First-principles data

| formula | space group | system | theory | cleaving energy [J m-2] |
|---|---|---|---|---|
| PS3Sn | R-3 | 2D form, 2-layer stack | rev-vdW-DF2 | 0.26 |
| orthorhombic stannous sulfide | Pnma | 2D form, 3-layer stack | rVV10 | 0.55 |
| alpha-germanium(II) sulfide | - | 2D form, 2-layer stack | DFT (LDA) | 0.59 |
| S3Se2TeW3 | Cm | 2D form, 1 layer thick | r²SCAN+D3(BJ) | 0.48 |